formula  functional  remark  log10 of an upper bound on the high-pressure-limit rate coefficient in cm³ molecule⁻¹ s⁻¹ at 100 °C  log10 of an upper bound on the high-pressure-limit rate coefficient in cm³ molecule⁻¹ s⁻¹ at 200 °C  log10 of an upper bound on the high-pressure-limit rate coefficient in cm³ molecule⁻¹ s⁻¹ at 300 °C  log10 of an upper bound on the high-pressure-limit rate coefficient in cm³ molecule⁻¹ s⁻¹ at 400 °C
metathesis reaction CuI + AlH(CH3)2 → CuH + Al(CH3)2I in the gas phase  collision-limit rate theory on r2SCAN-D4//ωB97X-D3(BJ)  not checked against measurements; no saddle was found, and the real rate may be far lower; the pair may be trapped as a complex  -9.5  -9.6  -9.6  -9.6
insertion channel of the gas-phase SiF2 + MoF5 reaction leading to Mo(SiF3)F4  collision theory for hard spheres 5 Å across  not checked against measurements; no saddle was found, and the real rate may be far lower; one step's saddle wasn't found in DFT; may be far slower at low pressure  -9.5  -9.5  -9.4  -9.4